DFT results

Cu₂TeCl₆ (R3̄)
functional: PET-MAD-S 1.6+D3(BJ) (machine-learned potential)
Hill-averaged shear modulus GH: 9.14 GPa
E_VRH: 23.49 GPa
C11: 41.42 GPa
C12: 16.47 GPa
C13: 6.75 GPa
C33: 27.28 GPa

Fe₃Mn (Pm3̄n)
functional: MEAM (force field)
Hill-averaged shear modulus GH: 78.22 GPa
E_VRH: 199.5 GPa
C11: 287.9 GPa
C12: 78.14 GPa
C44: 64.17 GPa
largest normal-mode wavenumber at the simulation cell's Brillouin-zone center: 371.1 cm^-1

In₄P₂BiSb (P3m1)
functional: SOGGA
Hill-averaged shear modulus GH: 20.01 GPa
E_VRH: 52.97 GPa
C11: 80.76 GPa
C12: 38.33 GPa
C13: 28.70 GPa
C33: 98.18 GPa

ordered Ga₀.₈Al₀.₂P (I4̄)
functional: GFN1-xTB (tight binding)
Hill-averaged shear modulus GH: 37.26 GPa
E_VRH: 94.79 GPa
C11: 111.8 GPa
C12: 44.26 GPa
C13: 51.96 GPa
C33: 104.1 GPa

AlIn₅As₂Sb₄ (P3m1)
functional: MACE-MPA-0 (machine-learned potential)
Hill-averaged shear modulus GH: 18.45 GPa
E_VRH: 48.47 GPa
C11: 73.47 GPa
C12: 30.81 GPa
C13: 24.93 GPa
C33: 81.96 GPa

ScLuTe (P4/nmm)
functional: MACE-MPA-0 (machine-learned potential)
Hill-averaged shear modulus GH: 20.82 GPa
E_VRH: 57.25 GPa
C11: 84.14 GPa
C12: 80.39 GPa
C13: 56.16 GPa
C33: 137.2 GPa

Zr8CuRuRh2 (I4/mmm)
functional: PET-OMAD-S (machine-learned potential)
Hill-averaged shear modulus GH: 50.44 GPa
E_VRH: 133.6 GPa
largest normal-mode wavenumber at the simulation cell's Brillouin-zone center: 225.6 cm^-1
energy of mixing ΔE_mix (reference states: Zr₄RuRh and Zr₄CuRh, both in space group P4/mmm): -0.275 meV per atom
Poisson's ratio from the Hill-averaged bulk and shear moduli: 0.324
longitudinal acoustic velocity (polycrystalline average): 4.868 km/s

HgPb₅Se₃Te₃ (P3m1)
functional: GFN1-xTB (tight binding)
remark: doubtful: the cell is unstable against strain in DFT
Hill-averaged shear modulus GH: 41.49 GPa
E_VRH: 107.9 GPa
C11: 136.9 GPa
C12: 47.88 GPa
C13: 80.02 GPa
C33: 122.5 GPa

HfNH (F-43m)
functional: PBEsol
Hill-averaged shear modulus GH: 110.3 GPa
E_VRH: 283.4 GPa
C11: 388.4 GPa
C12: 134.1 GPa
C44: 100.3 GPa

ZnCu₂Hf (P4/mmm)
functional: PET-MAD-S 1.6 (machine-learned potential)
Hill-averaged shear modulus GH: 43.13 GPa
E_VRH: 115.6 GPa
C11: 173.2 GPa
C12: 72.77 GPa
C13: 113.7 GPa
C33: 142.3 GPa

Pt₃ZrMg₂ (P4/mmm)
functional: PBEsol
remark: doubtful: two programs disagree under PBEsol
Hill-averaged shear modulus GH: 49.17 GPa
E_VRH: 131.7 GPa
vt (polycrystal): 1.988 km/s
Debye characteristic temperature from elastic data: 263.0 K

RbIrF6 (R-3m)
functional: SevenNet-0 (machine-learned potential)
Hill-averaged shear modulus GH: 3.30 GPa
E_VRH: 9.22 GPa
C11: 21.96 GPa
C12: 12.34 GPa
C13: 8.44 GPa
C33: 29.28 GPa